DFT results

Mo1 O6 Te1 Zn1 (space group P21212, #18), neutral oxygen vacancy defect (Vac_O), Wyckoff 4c, x = 0.22, y = 0.67, z = 0.11, oxygen-rich / r2SCAN+rVV10 / formation enthalpy: 3.6 eV
Li2Ti6O13 (lithium hexatitanate) (space group C2/m, #12), native oxygen interstitial (O_i) / r2SCAN with HSE06 band edges / zero-phonon transition energy for electron capture by the q = +1 defect: 3.04 eV / dFC (electron capture, initial charge state +1): 1.72 eV / mean phonon energy ħω for electron capture at q = +1: 72 meV / lower bound on the Huang–Rhys factor S for electron capture in charge state +1: 23.8 / configuration-coordinate crossing-point barrier for electron capture by the +1 charge state: 0.25 eV / Eem (radiative e⁻ capture, initial charge +1): 1.32 eV
Cd(NH3)2B6O10N2H6 (space group Fdd2) / r2SCAN+rVV10 / layer exfoliation energy: 68.5 meV Å⁻² / per-atom exfoliation energy: 88 meV per atom / interlayer binding energy without relaxation of the isolated layer: 85.2 meV Å⁻² / ionisation energy of the monolayer: 3.91 eV / monolayer EA: 0.48 eV
CaMgP2O7 (calcium magnesium pyrophosphate) (space group P-1, #2), calcium vacancy defect (Vac_Ca) / HSE06 (remark: further charges may be stable) / (2+/0) transition level above the valence band: 0.70 eV / (2+/0) transition level below the conduction band: 6.51 eV / (0/-) acceptor level above the valence band: 0.99 eV / (0/-) acceptor level below the conduction band: 6.23 eV / (-/2-) double acceptor level above the valence band: 1.25 eV / (-/2-) double acceptor level below the conduction band: 5.97 eV
SiC, Cl migration by the interstitial mechanism, 4H, charge -1 / CCSD(T) embedded in RPA+ (remark: this method missed its lab check) / migration barrier in the (0 0 1) plane: 1.22 eV
Sb2AsSe2 (space group C2/m), neutral Sb vacancy, site 4i at 0.29 0 0.84, Sb-rich / r2SCAN+rVV10 (remark: ends as Se on Sb's site beside a vacancy of Se) / formation enthalpy: 1.3 eV
(0 0 1)-oriented Ga2 Pt1 Sc1 surface (space group Cmcm, #63), Ga termination above ScPt / r2SCAN / surface energy per unit area: 1.6 J m-2
(1 1 0)-oriented ordered AlSb0.5P0.5 surface (space group I-42d, #122), Al termination above SbP / r2SCAN+rVV10 / displacement of surface aluminum atoms away from the middle of the slab: -0.55 angstrom
In2S3 (indium sulfide) (space group R-3c, #167), manganese at the indium position (Mn_In) / r2SCAN with HSE06 band edges / number of unpaired electrons (q = +1): 3 / number of unpaired electrons (q = 0): 4 / number of unpaired electrons (q = -1): 5
rhombohedral lithium niobate (space group R3c, #161), chromium at the lithium position (Cr_Li) / DD-RSH-CAM (remark: further charges may be stable) / emission FWHM at 300 K for electron capture in charge state +3: 0.75 eV
Li8 N2 Se1 (space group I41md, #109), cerium at the lithium position (Ce_Li), at (0, 0, 0.42) on Wyckoff site 4a, growth optimized to form this defect / r2SCAN with HSE06 band edges / defect formation energy at mid-gap: 2.54 eV
NdCuIn (space group P-62m), (10-10) surface, ending in half a plane of NdCuIn over In / r2SCAN / WF: 3.8 eV